crystal, symmetry, system, observed, theory, result
Na2CsBP2, #139, -, -, r2SCAN+rVV10, change of the mean refractive index with pressure 18.93 10⁻³ per GPa; largest stress-optic coefficient 65.24 per TPa; largest acousto-optic figure of merit for longitudinal sound 42.69 10⁻¹⁵ s³/kg; largest Brillouin figure n⁷p²/ρv 1270 10⁻⁹ m² s/kg
Sb2O3, #155, -, "Sb2O3 (orthorhombic, Pccn): optical gap = 3.3 eV; Sb2O3 (phase not stated): band gap = 4.2 eV", HSE06, calculated least direct gap 3.59 eV; calculated band gap with spin-orbit coupling 3.29 eV
hexagonal NiSrO3, #194, -, -, r²SCAN, density 5.44 g/cm³; cohesive energy 4.93 eV/atom
NaOH·H2O, #33, -, -, HSE06, calculated band gap 5.92 eV
YRu2As2, I4/mmm, "wavelength: 633, thickness: 10", -, PBEsol, yellowness b* 0.00; chroma C* 1; share of sunlight that a flat surface absorbs 48 %; transmittance of daylight through a film 10 nm thick 27 %; width of the hyperbolic range of photon energy 0.00 eV; contrast of the reflectance between polarisations at 633 nm 8 points
Pt2CoCaSi2, #65, -, -, isotropic Eliashberg theory in PBEsol, superconducting temperature by isotropic Eliashberg theory 0.1 K
Fe2CsP2, #139, -, -, r2SCAN+rVV10, share of sunlight that a flat surface absorbs 66 %; plasmonic quality −ε1/ε2 at 633 nm 0.00; reflectance at 633 nm 33 %
Ga4MgLi, #187, -, -, "PET-OMAD, Reuss's bound at 300 K (on a structure that the potential relaxed and DFT didn't)", Reuss bulk modulus at 300 K by a learned potential 42 GPa
NbFeRh2, P4/mmm, -, -, r²SCAN, "spin polarisation of the current, negative for the minority spin 0.0 %; lowest plasma frequency of any direction 2.36 eV; highest plasma frequency of any direction 5.57 eV; resistivity times mean free path 11.0 10⁻¹⁶ Ω m²; resistivity times mean free path, along the best axis 8.1 10⁻¹⁶ Ω m²; resistivity times mean free path, along the worst axis 37.8 10⁻¹⁶ Ω m²"
Zn2Si2O3(PO4)2, P1, -, -, r²SCAN, "electronic permittivity 2.54; lowest optical vibration at Γ 60 cm⁻¹; highest vibration at Γ, with the longitudinal shift 1250 cm⁻¹"
ThAsPo2, Cmcm, -, -, r2SCAN+rVV10, energy of formation -0.85 eV/atom
elpasolite ScNaK2F6, -, -, -, HSE06, calculated least direct gap 9.29 eV
AlInCu4Mn2, #166, -, -, r²SCAN, "spin polarisation of the current 54 %; lowest plasma frequency of any direction 6.74 eV; highest plasma frequency of any direction 7.01 eV; resistivity times mean free path 10.0 10⁻¹⁶ Ω m²; resistivity times mean free path, along the best axis 9.8 10⁻¹⁶ Ω m²; resistivity times mean free path, along the worst axis 10.4 10⁻¹⁶ Ω m²"
Li2Ge2O5, #37, -, -, r²SCAN, density 3.52 g/cm³; energy above competing phases 26 meV/atom; cohesive energy 4.79 eV/atom
SnBaGe3, #107, -, -, r²SCAN, net moment 0.00 μB/atom
CoLiO2, #194, -, -, r2SCAN+U, "electronic permittivity 5.20; lowest optical vibration -28 cm⁻¹; highest vibration at Γ, with the longitudinal shift 707 cm⁻¹"